First-principles data

[LAK on r²SCAN geometries] amorphous In-Ga oxide (In:Ga = 1:2), O atom (bonded to 1 In and 2 Ga; 3.08 Å from the defect) at an O vacancy (charge 0; the missing O was bonded to 3 Ga; nearest metals Ga at 1.4 Å, Ga at 1.6 Å, Ga at 2.3 Å, In at 3.2 Å and In at 3.7 Å) (remark: such values missed their lab check; a learned potential made the glass; includes a lasting rearrangement of the glass): ¹⁷O NMR quadrupolar coupling parameter C_Q = 3.79 MHz
[detailed balance with unit sticking on r²SCAN+rVV10//rev-vdW-DF2] CH3C(CH2)NH2 adsorbed on the Al/Cu-terminated (001) surface of η2-CuAl, indexed with b < c < a (remark: the same calculation in rev-vdW-DF2 missed its lab check on binding energies): log10(kd/s⁻¹) for desorption at 200 °C = -2.5, log10(kd/s⁻¹) for desorption at 300 °C = 1.2, log10(kd/s⁻¹) for desorption at 400 °C = 3.8
[r²SCAN on r²SCAN+rVV10 geometries] bare AlN(10-10) surface, adsorbed HfCp(NMe2)3 (with a ligand detached from its metal), surface coverage 0.59 nm⁻² (remark: partly dissociated, with a bond stretched by over 18%; at best metastable, as a reacted form is lower): adsorption-induced vacuum level shift ΔE_vac (relative to the surface without adsorbate) = -0.86 eV
[rev-vdW-DF2] I/Mo3Si(110) (adatom, Si-terminated surface, preadsorbed O at 17.0 nm⁻²), simulation cell of 1.35 nm² in the surface plane (remark: the surface itself rearranges; the layer rearranges into a lower form than its reference; an adsorbed state may be short-lived; the layer has a lower arrangement that the search missed; the search may have missed a lower arrangement of the layer; may include a further rebuilding of the surface): d_min(I–Si), adsorbate I to surface Si = 2.38 Å